DFT results

HSE06 hybrid DFT run on Mo3Co4Sn2 in P-3m1 finished: average DOS within approximately ±0.2 eV of the Fermi level = 0.379 states/eV per atom, electron spin polarization in an energy window around EF = 32.32 %, largest on-site spin moment = 1.857 Bohr magnetons